Simulation summary

zinc blende Ge0.5Si0.5, iodine dopant on a germanium site (I_Ge) by DFT-HSE06 → shortest I–Si separation, defect charge -1 2.62 Å, I displacement from the ideal lattice site, charge state -1 0.12 Å
4H-carborundum, iodine dopant on a carbon site (I_C), 2b site, CN = 4 (Si), d_avg = 1.88 Å by DFT-r2SCAN (remark: this charge state isn't settled) → shortest I–Si separation, defect charge +3 2.38 Å, I displacement from the ideal lattice site, charge state +3 0.01 Å, shortest I–Si separation, defect charge +2 2.40 Å, I displacement from the ideal lattice site, charge state +2 0.09 Å, shortest I–Si separation, defect charge 0 2.41 Å, I displacement from the ideal lattice site, charge state 0 0.04 Å
elemental silicon, iodine substitutional (I_Si) by DFT-HSE06 → shortest I–Si separation, defect charge +2 2.70 Å, I displacement from the ideal lattice site, charge state +2 0.04 Å, shortest I–Si separation, defect charge +1 2.70 Å, I displacement from the ideal lattice site, charge state +1 0.04 Å, shortest I–Si separation, defect charge 0 2.68 Å, I displacement from the ideal lattice site, charge state 0 0.41 Å